Simulation summary

With hybrid DFT (HSE06), we obtain for the (Li_i + Fe_Ga) complex in alpha-gallium nitride (charge +1, spin 5/2, about Cs symmetry, nucleus: Ga with 4 N at 1.94 to 1.95 Å, 3.19 Å from the atom with the most spin, mean of 2 alike, the lower in isotropic coupling's size of 2 such) a CQ(⁶⁹Ga) of -4.99 MHz, an asymmetry of the EFG tensor of 0.41, a Voronoi spin population of the atom of 0.009 electrons, a s-projected spin magnetization within the atom's PAW sphere of 0.002 electrons, a Np↑ − Np↓ in the atom's PAW sphere of 0.005 electrons and a d-projected spin magnetization within the atom's PAW sphere of 0.003 electrons.